Calculated properties

## PbSi7 (Cmm2, no. 35)
MVS results
electronic density of states near the Fermi level (within about 0.2 eV): 0.029 states/eV per atom